Computed values

Within HSE06, the (010) surface of HfNb2MoC4 in C2/m (7.9 Å film) is found to have a density of states within about 0.2 eV of the Fermi level of 0.335 states/eV per atom.